Computed values

| Compound | Space group | Method | Remark | E_mix (ref. Sr₃V₂O₈ and Sr₃As₂O₈, both R3̄m) [meV/atom] |
|---|---|---|---|---|
| Sr₃VAsO₈ | R3m | PET-MAD-S 1.6 (machine-learned potential) | doubtful: the cell and its end members may not have kept one structure | -2.800 |